Crystal; Symmetry; Case; Method; Remark; Result
clean Si-Co-Si trilayer-terminated CoSi2(111); -; "Al atom (in C3H10AlN; bonded to H and N, and to Co and Si of the surface) of reacted AlH3(NMe3) (split into C3H11AlN (on Co and Si) and H (on Co)), adsorbate coverage of 0.91 per nm²"; RPBE ΔSCF on r²SCAN+rVV10 geometries; "not checked against measurements; other products may be lower"; core-level Al 2p3/2 binding-energy shift (relative to Al bonded to 3 H and N in gaseous AlH3(NMe3), after adding the adsorbate-free surface's work function) -0.07 eV
TS of the ligand exchange MoOCl3(g) + BH3(g) → MoH(O)Cl2(g) + BH2Cl(g); -; doublet path, step 2 of 2; ωB97X-D3(BJ); -; "r_Mo–Cl (bond cleaved in the reaction) 3.06 Å; Mo-Cl Mayer bond order (bond broken by the reaction) 0.15; r_B–H (bond cleaved in the reaction) 1.32 Å; B-H Mayer bond order (bond broken by the reaction) 0.57; Mo–H separation for the bond created by the reaction 1.86 Å; MBO(Mo–H) for the bond formed during the reaction 0.37"
clean Cu(111); -; ordered monolayer of the phosphonic acid C18H39O3P (R-PO(OH)2 → RPO3* + H2, R = octadecyl), areal density 3.64 nm⁻², 1-molecule supercell; rev-vdW-DF2; -; "no. of gauche bonds in tails 0 per cell; mean molecule–substrate bond count 5 per molecule; mean molecule–substrate oxygen–copper bond distance 2.08 Å"
GaSb; -; C_Sb defect, net charge -1 per defect, number density 1 x 10^20/cm^3, scattering by free charge carriers excluded; HSE06 (partly with r²SCAN force constants) + T-matrix and Boltzmann transport; "the same calculation in r2SCAN missed its lab check on dopants that give free carriers; the defect's scattering is probably a little low"; "relative lowering of the 300 K lattice thermal conductivity 40 %; 300 K thermal resistivity rise due to defects 16 m K/kW"
amorphous In-Ga-Zn oxide (In:Ga:Zn = 1:3:2); -; "Zn atom (bonded to 4 O; 3.34 Å from the defect) at interstitial H (charge +1; as a hydroxyl; nearest metals Zn at 2.4 Å, In at 2.5 Å, In at 2.8 Å, Ga at 2.9 Å and Zn at 2.9 Å)"; DFT (r2SCAN); "such values missed their lab check; a learned potential made the glass"; "⁶⁷Zn quadrupole coupling constant (C_Q) 16.7 MHz; EFG asymmetry parameter η 0.76"
O(2×2)/Ru(0001) surface with hcp-site O at 1/4 ML coverage; -; C atom (bonded to 2 O and C) of intact adsorbed EtCOOH, adsorbate coverage of 0.99 per nm²; PBEsol ΔSCF on r²SCAN+rVV10 geometries; its lab check passed, but had no case like this; binding energy of the C 1s photoemission line (zero at the Fermi level, calibrated using one measured line) 287.48 eV
O-vacancy defect near the Hf0.5Zr0.5O2(100) (orthorhombic)/SiO2 (amorphous) interface; -; 0.4 Å from interface 2 on the o-Hf0.5Zr0.5O2 side, site with 1 Hf and 1 Zr neighbours; TASK; "one site in one model; the same calculation in HSE06 missed its lab check"; (+2/0) charge transition level above the VBM of orthorhombic Hf0.5Zr0.5O2 4.12 eV
HfF4(100) plus one HfF4 unit; -; reaction Hf* + 4 F* + 2 Sn(acac)2(g) → HfF2(acac)2(g) + 2 SnF(acac)(g) at the added Hf atom (originally bonded to 6 F), cell area 1.52 nm²; r²SCAN+rVV10; this method missed its lab check on which materials etch; overall reaction energy per removed atom 1.08 eV
gas-phase dissociation AsHPh⁻ → AsH⁻ + Ph; -; -; ωB97M-V//ωB97X-D3(BJ); not checked against measurements; dissociation energy D_0 3.42 eV
single platinum atom substituted into the titanium lattice 4.5 Å beneath the (0001) face; -; -; RPBE on rescaled rev-vdW-DF2 geometries; "the same calculation in rev-vdW-DF2 missed its lab check on pure metals; magnetic, but relaxed without spin"; E_f(Pt_Ti) with respect to solid Pt and Ti -1.74 eV
clean W(110); -; "reaction HfCp(NMe2)3 → C11H22HfN3* + H* (by C-H scission; HfCp(NMe2)3 = (cyclopentadienyl)tris(dimethylamido)hafnium) at a full inhibitor layer of 1,2,4-triazole (bound by triazole → C2H3N3*; 2.7 per nm²), supercell area of 1.48 nm²"; optB88-vdW//r²SCAN+rVV10; not checked against measurements; "E_TS relative to the separated reactants -0.41 eV; E_TS − E_IS, with the adsorbed state as initial state (IS) 0.96 eV; TS energy on the inhibited surface relative to that on the uninhibited surface, each at its best site 2.11 eV"
rutile-type TiO2 with 1 Ge substituted for Ti per 8 formula units; -; film of Cm symmetry, (110) orientation, epitaxially clamped to RuO2, axes of the rutile aristotype, a ≤ b convention; DFT-LDA; "not checked against measurements; for one orientation of the dopants; the cell is polar, so this may be a frozen ferroelectric's response; undoped rutile TiO2 comes out much too soft; includes local shifts around the defects"; ionic polarization calculated from formal charges 7.4 μC cm⁻²
Ge; -; Pt_Ge defect, N↑ − N↓ equivalent to 0 μB at q = 0 and 1 μB at q = -1; DD-r²SCAN; the spin is unsure; "ΔQ (0/-1) 5.03 amu^½ Å; largest atom displacement on changing charge state, 0/-1 0.19 Å"
gas-phase dissociative ionization e⁻ + Bi(OMe)2 → Bi(OMe)⁺ + OCH3 + 2 e⁻; -; -; PBE0-D3(BJ)//ωB97X-D3(BJ); not checked against measurements; thermodynamic energy threshold E_thr at 0 K 9.70 eV
tetragonal CuAl2; I4/mcm; freestanding 1.84 nm (110) film, 17-layer slab, Al-terminated on both sides, outermost Al–Al interlayer spacing 1.35 Å before relaxation, ordered H adlayer on the top surface at 4.9 atoms/nm²; PBEsol on rescaled r²SCAN geometries; -; DOS at E_F per conductor atom 0.368 states/(eV atom)
breaking of the Y-O bond in a cluster model of Y2O3, YF2(H2O)-OY(OH)2(H2O), on reaction with HCl in the aqueous phase; -; 3 additional explicit water molecules, 1 M preassociated etchant, incoming ligand binds to the metal first; r²SCAN-D4/SMD//B3LYP-D4; "this method missed its lab check; the change with temperature is unreliable; rough, as its top isn't a saddle; the metal has fewer neighbors than in many solids, so may react far more easily than its film; the metal may hold too few waters; ωB97M-V's barriers on metals are below measured ones; forms with a further bridge, which can be much lower, were left out"; log10 of the per-bond transition state theory rate in s⁻¹ at 80 °C with 1 M preformed etchant complex 7.0